First-principles data

According to rev-vdW-DF2, BH3 on B/Rh(111) at an B precoverage of 23.8 atoms/nm² (slab area 1.01 × 10⁻¹⁴ cm² per cell) (remark: the surface itself rearranges; the layer rearranges into a lower form than its reference; an adsorbed state may be short-lived; the layer has a lower arrangement that the search missed) has a shortest adsorbate-surface B-B bond length of 1.76 Å, a minimum bond length from adsorbed-species hydrogen to surface boron of 1.32 Å and a longest B-H bond length in the adsorbate of 1.34 Å.